BaLaMg2 in Pmm2 / r2SCAN / average volume of barium atoms by Bader partitioning: 33.4 Å³ / average volume of lanthanum atoms by Bader partitioning: 35.8 Å³ / average volume of magnesium atoms by Bader partitioning: 35.8 Å³
Cu3S2TaTe2 in Cmm2 / r2SCAN shifted to the HSE06 gap / n_∞: 2.75 / high-frequency dielectric constant: 7.58 / refractive index at a wavelength of 589 nm: 3.09 / long-wavelength refractive-index anisotropy: 0.188 / 589 nm birefringence: 0.298 / direct optical absorption onset E_onset at 1 μm⁻¹: 2.61 eV
Ca2MgO6Ta in P21/c / r2SCAN / Mg NQCC (absolute value): 1.56 MHz / highest Mg NQR frequency: 0.423 MHz / V_zz at the Ta nucleus: -3.95 ×10²¹ V/m² / EFG asymmetry parameter η at the Ta site: 0.64 / Ta NQCC (absolute value): 303 MHz / highest Ta NQR frequency: 62.1 MHz
CaFe2NpO6 in P1 / r2SCAN+U / O 2p electron count per atom (filled states): 4.9 / normalized first moment of the occupied O 2p projected density of states about the VBM: -3.75 eV
Co2Mn3 in R-3m / r2SCAN / mean atoms-in-molecules (AIM) charge on Mn: 0.29 e / mean atoms-in-molecules (AIM) charge on Co: -0.44 e
beryllium monosulfide in P63mc / r2SCAN with spin–orbit coupling / spin splitting ΔE_VB: 0.00 meV / SOC-induced conduction-band spin splitting: 0.00 meV
CoFrO4P in Pna21 / r2SCAN+U / calculated band-gap energy: 3.80 eV
Ac2NpPuN6 in P21/c / r2SCAN / average volume of actinium atoms by Bader partitioning: 21.9 Å³ / average volume of neptunium atoms by Bader partitioning: 14.6 Å³ / average volume of plutonium atoms by Bader partitioning: 14.4 Å³ / average volume of nitrogen atoms by Bader partitioning: 13.9 Å³
Mg5O(OH)8 in P-3m1 / r2SCAN+rVV10 / electron DOS mass m_de: 0.46 m_0 / electron effective density of states (Nc) at 300 K: 7.8e+18 cm⁻³ / energy of the next conduction band above the lowest one: 0.16 eV / valence-band hole effective mass: 3.2 m_0 / valence-band density-of-states effective mass: 4.2 m_0 / 300 K effective density of valence-band states N_V: 2.1e+20 cm⁻³
C6H8FNO2 in P41 / r2SCAN+rVV10 / N 2p electron count per atom (filled states): 3.8 / normalized first moment of the occupied N 2p projected density of states about the VBM: -3.19 eV / F 2p electron count per atom (filled states): 5.3 / normalized first moment of the occupied F 2p projected density of states about the VBM: -4.74 eV
Ag2In3Sn4 in C2/m / r2SCAN / Sn 5s electron count per atom (filled states): 1.5 / occupied Sn 5s band center relative to the Fermi level: -6.89 eV / Sn 5p electron count per atom (filled states): 2.6 / occupied Sn 5p band center relative to the Fermi level: -2.92 eV
La4CuMn3O12 in P-1 / r2SCAN+U / La 5d partial density of states at the Fermi level per eV per La atom: 0.005 / La 4f partial density of states at the Fermi level per eV per La atom: 0.002 / Cu 3d partial density of states at the Fermi level per eV per Cu atom: 0.23 / Mn 3d partial density of states at the Fermi level per eV per Mn atom: 0.19 / O 2p partial density of states at the Fermi level per eV per O atom: 0.039
Cl9Cu2K3Pu in C2/m / r2SCAN+rVV10 / volume per atom: 25.7 Å3/atom
Li2CaUSe4 in P2/m / r2SCAN / m_h* (∥ b): 0.67 m_0 / hole mass parallel to the c-axis: 8.3 m_0
FrK2As in Fm-3m / r2SCAN with spin–orbit coupling / r2SCAN E_g w/ SOC: 1.14 eV
Ag3Al2Zr2 in Cmmm / r2SCAN / DOS at E_F: 0.43 per eV per atom